Simulation summary

DFT (LDA) gives polar Pca2₁ orthorhombic ZrO2 ((001) film at -1% biaxial strain, uniform polarization reversal with the polar and spacer layers swapping roles) (remark: the same calculation in r2SCAN+rVV10 missed its lab check; real films switch at far lower fields) an intrinsic coercive field from the path's steepest slope (forward) of 10.7 MV/cm and an intrinsic coercive field from the path's steepest slope (backward) of 10.7 MV/cm.
DFT-PBEsol predicts that wurtzite GaN with Ca on 12.5% of the cation sites and compensating vacancies on 4.17% of the N sites (stress-free, one quasi-random Ga42Ca6N46 cell, uniform polarization reversal through the layered hexagonal structure) (remark: the same calculation in r2SCAN+rVV10 missed its lab check; real films switch at far lower fields) has an intrinsic coercive field from the path's steepest slope (forward) of 31.6 MV/cm and an intrinsic coercive field from the path's steepest slope (backward) of 33.3 MV/cm.
r2SCAN+rVV10 gives polar orthorhombic (Pca21) HfO2 with Ta on 12.5% of the cation sites and compensating vacancies on 3.12% of the cation sites (stress-free, one quasi-random Hf27Ta4O64 cell, uniform polarization reversal with oxygen crossing the cation planes, through Pbcm) (remark: this method missed its lab check; real films switch at far lower fields) an intrinsic coercive field from the path's steepest slope (forward) of 19.8 MV/cm and an intrinsic coercive field from the path's steepest slope (backward) of 21.8 MV/cm.
r2SCAN+rVV10 gives polar orthorhombic (Pca21) ZrO2 with Si on 6.25% of the cation sites ((111) film at -1% biaxial strain, one quasi-random Zr30Si2O64 cell, uniform polarization reversal with the polar and spacer layers swapping roles) (remark: this method missed its lab check; the path passes a structure below both polar states; real films switch at far lower fields) an intrinsic coercive field from the path's steepest slope (forward) of 9.3 MV/cm and an intrinsic coercive field from the path's steepest slope (backward) of 12.9 MV/cm.
r2SCAN+rVV10 gives Y-doped wurtzite Al0.75Sc0.25N with Y on 8.33% of cation sites ((0001) film at +3% biaxial strain, one quasi-random Al32Sc12Y4N48 cell, uniform polarization reversal through the layered hexagonal structure) (remark: this method missed its lab check; real films switch at far lower fields) an intrinsic coercive field from the path's steepest slope (forward) of 13.6 MV/cm and an intrinsic coercive field from the path's steepest slope (backward) of 12.2 MV/cm.
DFT-r2SCAN predicts that ZrO2 (polar orthorhombic Pca2₁) doped with Ni on 9.38% of the cation sublattice and charge-balanced by vacancies on 4.69% of O sites (stress-free, one quasi-random Zr29Ni3O61 cell, uniform polarization reversal through the tetragonal structure) (remark: the same calculation in r2SCAN+rVV10 missed its lab check; probably an upper bound; real films switch at far lower fields) has an intrinsic coercive field from the path's steepest slope (forward) of 5.7 MV/cm and an intrinsic coercive field from the path's steepest slope (backward) of 4.2 MV/cm.
r2SCAN+rVV10 gives wurtzite GaN with charge-compensating vacancies on 2.08% of cation sites and 2.08% of N sites (stress-free, Ga47N47 cell, uniform polarization reversal through the layered hexagonal structure) (remark: this method missed its lab check; real films switch at far lower fields) an intrinsic coercive field from the path's steepest slope (forward) of 39.8 MV/cm and an intrinsic coercive field from the path's steepest slope (backward) of 39.7 MV/cm.
DFT (LDA) gives Hf0.5Zr0.5O2 (polar orthorhombic Pca2₁) doped with Sm on 6.25% of the cation sublattice and charge-balanced by vacancies on 1.56% of O sites (stress-free, one quasi-random Hf15Zr15Sm2O63 cell, uniform polarization reversal with oxygen crossing the cation planes, through Pbcm) (remark: the same calculation in r2SCAN+rVV10 missed its lab check; real films switch at far lower fields) an intrinsic coercive field from the path's steepest slope (forward) of 17.6 MV/cm and an intrinsic coercive field from the path's steepest slope (backward) of 16.9 MV/cm.
DFT-r2SCAN predicts that ZrO2 (polar orthorhombic Pca2₁) doped with In on 12.5% of the cation sublattice and charge-balanced by vacancies on 3.12% of O sites (stress-free, one quasi-random Zr28In4O62 cell, uniform polarization reversal with oxygen crossing the cation planes, through Pbcm) (remark: the same calculation in r2SCAN+rVV10 missed its lab check; real films switch at far lower fields) has an intrinsic coercive field from the path's steepest slope (forward) of 14.5 MV/cm and an intrinsic coercive field from the path's steepest slope (backward) of 14.3 MV/cm.
DFT-PBEsol gives polar orthorhombic (Pca21) ZrO2 with Sn on 6.25% of the cation sites and uncompensated vacancies on 1.56% of the O sites (stress-free, one quasi-random Zr30Sn2O63 cell, uniform polarization reversal through the tetragonal structure) (remark: the same calculation in r2SCAN+rVV10 missed its lab check; real films switch at far lower fields) an intrinsic coercive field from the path's steepest slope (forward) of 7.4 MV/cm and an intrinsic coercive field from the path's steepest slope (backward) of 4.8 MV/cm.
DFT-r2SCAN predicts that wurtzite GaN with Ca on 4.17% of the cation sites and Ti on 4.17% of the cation sites (stress-free, one quasi-random Ga44Ca2Ti2N48 cell, uniform polarization reversal through the layered hexagonal structure) (remark: the same calculation in r2SCAN+rVV10 missed its lab check; real films switch at far lower fields) has an intrinsic coercive field from the path's steepest slope (forward) of 37.0 MV/cm and an intrinsic coercive field from the path's steepest slope (backward) of 36.8 MV/cm.
DFT-PBEsol predicts that o-HfO2:Zr (Pca2₁, 50% of cations) with the dopants filling successive neighbouring cation planes stacked along [100] (stress-free, Hf16Zr16O64 cell, uniform polarization reversal with the polar and spacer layers swapping roles) (remark: the same calculation in r2SCAN+rVV10 missed its lab check; another path to the same state is lower; real films switch at far lower fields) has an intrinsic coercive field from the path's steepest slope (forward) of 16.9 MV/cm and an intrinsic coercive field from the path's steepest slope (backward) of 17.0 MV/cm.
DFT (LDA) predicts that polar orthorhombic (Pca21) Hf0.5Zr0.5O2 with Lu on 6.25% of the cation sites and Ta on 6.25% of the cation sites (stress-free, one quasi-random Hf14Zr14Lu2Ta2O64 cell, uniform polarization reversal through the tetragonal structure) (remark: the same calculation in r2SCAN+rVV10 missed its lab check; real films switch at far lower fields) has an intrinsic coercive field from the path's steepest slope (forward) of 13.9 MV/cm and an intrinsic coercive field from the path's steepest slope (backward) of 14.1 MV/cm.
DFT (LDA) gives wurtzite Ga0.75Sc0.25N with charge-compensating vacancies on 2.08% of cation sites and 2.08% of N sites (stress-free, one quasi-random Ga35Sc12N47 cell, uniform polarization reversal through the layered hexagonal structure) (remark: the same calculation in r2SCAN+rVV10 missed its lab check; real films switch at far lower fields) an intrinsic coercive field from the path's steepest slope (forward) of 25.7 MV/cm and an intrinsic coercive field from the path's steepest slope (backward) of 23.3 MV/cm.
DFT (LDA) gives Hf0.5Zr0.5O2 (polar orthorhombic Pca2₁) doped with Y on 6.25% of the cation sublattice and charge-balanced by vacancies on 1.56% of O sites ((001) film at 0% biaxial strain, one quasi-random Hf15Zr15Y2O63 cell, uniform polarization reversal with the polar and spacer layers swapping roles) (remark: the same calculation in r2SCAN+rVV10 missed its lab check; real films switch at far lower fields) an intrinsic coercive field from the path's steepest slope (forward) of 9.9 MV/cm and an intrinsic coercive field from the path's steepest slope (backward) of 7.4 MV/cm.
DFT-r2SCAN predicts that polar Pca2₁ orthorhombic HfO2 (stress-free, uniform polarization reversal with the polar and spacer layers swapping roles) (remark: the same calculation in r2SCAN+rVV10 missed its lab check; another path to the same state is lower; real films switch at far lower fields) has an intrinsic coercive field from the path's steepest slope (forward) of 19.3 MV/cm and an intrinsic coercive field from the path's steepest slope (backward) of 18.7 MV/cm.
DFT-PBEsol gives polar orthorhombic (Pca21) HfO2 with Lu on 3.12% of the cation sites and Nb on 3.12% of the cation sites (stress-free, one quasi-random Hf30LuNbO64 cell, uniform polarization reversal through the tetragonal structure) (remark: the same calculation in r2SCAN+rVV10 missed its lab check; real films switch at far lower fields) an intrinsic coercive field from the path's steepest slope (forward) of 17.3 MV/cm and an intrinsic coercive field from the path's steepest slope (backward) of 17.0 MV/cm.
DFT-PBEsol gives Zr-doped o-HfO2 (Pca2₁) at 75% of the cation sites, with the dopants layered in successive adjacent cation planes perpendicular to b (stress-free, Zr24Hf8O64 cell, uniform polarization reversal with the polar and spacer layers swapping roles) (remark: the same calculation in r2SCAN+rVV10 missed its lab check; another path to the same state is lower; real films switch at far lower fields) an intrinsic coercive field from the path's steepest slope (forward) of 17.1 MV/cm and an intrinsic coercive field from the path's steepest slope (backward) of 17.0 MV/cm.
DFT-r2SCAN gives wurtzite-type GaN containing Ge at 12.5% of cation sites and charge-balancing cation vacancies at 4.17% of cation sites (stress-free, one quasi-random Ga40Ge6N48 cell, uniform polarization reversal through the layered hexagonal structure) (remark: the same calculation in r2SCAN+rVV10 missed its lab check; real films switch at far lower fields) an intrinsic coercive field from the path's steepest slope (forward) of 37.3 MV/cm and an intrinsic coercive field from the path's steepest slope (backward) of 36.0 MV/cm.
r2SCAN+rVV10 gives wurtzite AlN with Ca on 8.33% of the cation sites and Si on 8.33% of the cation sites ((0001) film at 0% biaxial strain, one quasi-random Al40Ca4Si4N48 cell, uniform polarization reversal through the layered hexagonal structure) (remark: this method missed its lab check; real films switch at far lower fields) an intrinsic coercive field from the path's steepest slope (forward) of 41.1 MV/cm and an intrinsic coercive field from the path's steepest slope (backward) of 41.8 MV/cm.
DFT-PBEsol predicts that polar orthorhombic (Pca21) ZrO2 with Ce on 6.25% of the cation sites ((001) film at -3% biaxial strain, one quasi-random Zr30Ce2O64 cell, uniform polarization reversal through the tetragonal structure) (remark: the same calculation in r2SCAN+rVV10 missed its lab check; real films switch at far lower fields) has an intrinsic coercive field from the path's steepest slope (forward) of 9.0 MV/cm and an intrinsic coercive field from the path's steepest slope (backward) of 8.5 MV/cm.
DFT (LDA) gives polar o-HfO2 co-doped with cation-site Y (12.5%) and anion-site F (6.25%) (stress-free, one quasi-random Hf28Y4O60F4 cell, uniform polarization reversal through the tetragonal structure) (remark: the same calculation in r2SCAN+rVV10 missed its lab check; real films switch at far lower fields) an intrinsic coercive field from the path's steepest slope (forward) of 16.2 MV/cm and an intrinsic coercive field from the path's steepest slope (backward) of 13.7 MV/cm.
DFT-r2SCAN gives Hf0.5Zr0.5O2 (polar orthorhombic Pca2₁) doped with Ca on 3.12% of the cation sublattice and charge-balanced by vacancies on 1.56% of O sites ((111) film at 0% biaxial strain, one quasi-random Zr16Hf15CaO63 cell, uniform polarization reversal through the tetragonal structure) (remark: the same calculation in r2SCAN+rVV10 missed its lab check; real films switch at far lower fields) an intrinsic coercive field from the path's steepest slope (forward) of 9.9 MV/cm and an intrinsic coercive field from the path's steepest slope (backward) of 9.2 MV/cm.
r2SCAN+rVV10 predicts that polar orthorhombic (Pca21) HfO2 with Sn on 25% of the cation sites (stress-free, one quasi-random Hf24Sn8O64 cell, uniform polarization reversal through the tetragonal structure) (remark: this method missed its lab check; the tetragonal structure is distorted; real films switch at far lower fields) has an intrinsic coercive field from the path's steepest slope (forward) of 23.0 MV/cm and an intrinsic coercive field from the path's steepest slope (backward) of 13.2 MV/cm.
DFT (LDA) predicts that polar orthorhombic (Pca21) HfO2 with Ce on 6.25% of the cation sites ((111) film at +2% biaxial strain, one quasi-random Hf30Ce2O64 cell, uniform polarization reversal through the tetragonal structure) (remark: the same calculation in r2SCAN+rVV10 missed its lab check; real films switch at far lower fields) has an intrinsic coercive field from the path's steepest slope (forward) of 12.5 MV/cm and an intrinsic coercive field from the path's steepest slope (backward) of 12.2 MV/cm.
DFT (LDA) predicts that polar orthorhombic (Pca21) HfO2 with Ti on 6.25% of the cation sites ((111) film at +2% biaxial strain, one quasi-random Hf30Ti2O64 cell, uniform polarization reversal through the tetragonal structure) (remark: the same calculation in r2SCAN+rVV10 missed its lab check; the tetragonal structure is distorted; real films switch at far lower fields) has an intrinsic coercive field from the path's steepest slope (forward) of 12.1 MV/cm and an intrinsic coercive field from the path's steepest slope (backward) of 17.9 MV/cm.
DFT-r2SCAN predicts that Hf0.5Zr0.5O2 (polar orthorhombic Pca2₁) doped with Al on 6.25% of the cation sublattice and charge-balanced by vacancies on 1.56% of O sites ((001) film at -2% biaxial strain, one quasi-random Hf15Zr15Al2O63 cell, uniform polarization reversal with the polar and spacer layers swapping roles) (remark: the same calculation in r2SCAN+rVV10 missed its lab check; real films switch at far lower fields) has an intrinsic coercive field from the path's steepest slope (forward) of 9.3 MV/cm and an intrinsic coercive field from the path's steepest slope (backward) of 4.9 MV/cm.
DFT-r2SCAN gives polar orthorhombic (Pca21) HfO2 with Gd on 3.12% of the cation sites, Sc on 3.12% of the cation sites and compensating vacancies on 1.56% of the O sites (stress-free, one quasi-random Hf30GdScO63 cell, uniform polarization reversal with the polar and spacer layers swapping roles) (remark: the same calculation in r2SCAN+rVV10 missed its lab check; another path to the same state is lower; real films switch at far lower fields) an intrinsic coercive field from the path's steepest slope (forward) of 16.3 MV/cm and an intrinsic coercive field from the path's steepest slope (backward) of 11.3 MV/cm.
DFT-PBEsol gives HfO2 (polar orthorhombic Pca2₁) doped with Ba on 3.12% of the cation sublattice and charge-balanced by vacancies on 1.56% of O sites ((111) film at +2% biaxial strain, one quasi-random Hf31BaO63 cell, uniform polarization reversal with oxygen crossing the cation planes, through Pbcm) (remark: the same calculation in r2SCAN+rVV10 missed its lab check; real films switch at far lower fields) an intrinsic coercive field from the path's steepest slope (forward) of 20.1 MV/cm and an intrinsic coercive field from the path's steepest slope (backward) of 17.6 MV/cm.
r2SCAN+rVV10 predicts that Hf0.5Zr0.5O2 (polar orthorhombic Pca2₁) doped with La on 6.25% of the cation sublattice and charge-balanced by vacancies on 1.56% of O sites ((001) film at -3% biaxial strain, one quasi-random Hf15Zr15La2O63 cell, uniform polarization reversal with oxygen crossing the cation planes, through Pbcm) (remark: this method missed its lab check; real films switch at far lower fields) has an intrinsic coercive field from the path's steepest slope (forward) of 19.0 MV/cm and an intrinsic coercive field from the path's steepest slope (backward) of 16.5 MV/cm.
DFT (LDA) gives HfO2 (polar orthorhombic Pca2₁) doped with Co on 3.12% of the cation sublattice and charge-balanced by vacancies on 1.56% of O sites (stress-free, one quasi-random Hf31CoO63 cell, uniform polarization reversal with the polar and spacer layers swapping roles) (remark: the same calculation in r2SCAN+rVV10 missed its lab check; another path to the same state is lower; real films switch at far lower fields) an intrinsic coercive field from the path's steepest slope (forward) of 22.8 MV/cm and an intrinsic coercive field from the path's steepest slope (backward) of 20.0 MV/cm.
r2SCAN+rVV10 predicts that ZrO2 (polar orthorhombic Pca2₁) doped with Sr on 3.12% of the cation sublattice and charge-balanced by vacancies on 1.56% of O sites ((111) film at +3% biaxial strain, one quasi-random Zr31SrO63 cell, uniform polarization reversal with oxygen crossing the cation planes, through Pbcm) (remark: this method missed its lab check; real films switch at far lower fields) has an intrinsic coercive field from the path's steepest slope (forward) of 15.1 MV/cm and an intrinsic coercive field from the path's steepest slope (backward) of 14.5 MV/cm.